formula, system, functional, remark, result
"V_O defect in amorphous In-Ga-Zn oxide, In/Ga/Zn = 5/1/3", "number of atoms: 168, sample index: 1", HSE06 + transition-state theory with r²SCAN prefactors, a learned potential made the glass; not checked against measurements; a lower path may be missing, "activation energy of the defect's diffusivity (charge +2, 100 to 400 °C) 1.20 eV; log10 of the diffusivity's Arrhenius prefactor in cm²/s (charge +2, 100 to 400 °C) -3.0"
a-SiO2 (4.1 OH/nm²), "reaction O-[C3H9Si]* + HfCp2Cl2 → O-Hf(C5H5)2Cl* + [C3H9Si]Cl (HfCp2Cl2 = dichlorobis(cyclopentadienyl)hafnium) at a full inhibitor layer of (dimethylamino)trimethylsilane (bound by SiMe3(NMe2) + H* → SiC3H9* + C2H7N; 2.8 per nm²), 1.45 nm² supercell, gas pressure 10 Pa", transition-state theory on rev-vdW-DF2//r²SCAN+rVV10, not checked against measurements; a higher saddle may lie on the way; one patch of a glass that a learned potential made; the slab has a lower form; with estimated vibrations, Arrhenius activation energy of the reaction from the adsorbed state (250 °C) 2.76 eV; log10 of the rate constant of the reaction from the adsorbed state in s⁻¹ (250 °C) -16.0; log10 of the reverse rate constant in s⁻¹ (250 °C) -4.0; log10 of the reaction probability per collision (250 °C) -29.4